Simulation summary

PdNi<sub>5</sub> in P4/mmm by BLYP -> net spin moment 0.6 μ_B/atom